Computed values

PET-OMAD-S (machine-learned potential) predicts that monoclinic NbW2CN2 in C2 has an E_form of -0.63 eV per atom.
DFT (PBE) gives the tetragonal PbSn4SeTe4(110) surface in I4mm (12.8 Å film) an ionization energy of 4.22 eV.
DFT (PBEsol) gives the rhombohedral NiFe(11-20) surface in R-3m (6.2 Å film) a DOS near E_F (about ±0.2 eV) of 1.035 states/eV per atom, a spin polarization near the Fermi level of -63.13 % and a max. atomic spin moment m_s of 2.949 μB.
DFT (PBE) predicts that the orthorhombic CoCuAl2(110) surface in Cmme (6.4 Å film) has a DOS near E_F (about ±0.2 eV) of 0.663 states/eV per atom.
DFT (PBEsol) gives neutral Li in an interstitial position (Li(i)) in trigonal Al4N3P in P3m1 (32-atom cell, from the pure elements) a formation energy of 1.08 eV.
HSE06 hybrid DFT predicts that the trigonal Ga3PAsSb(11-20) surface in P3m1 (8.2 Å film) has an E_vac − E_CBM of 3.70 eV.
HSE06@PBE gives the (11-20) surface of PbSnSSe in R3m (8.4 Å film) a computed minimum direct energy gap of 1.532 eV.
optB88-vdW gives the tetragonal Lu2Pd2In(100) surface in P4/mbm (3.8 Å film) an E_vac − E_F of 3.10 eV.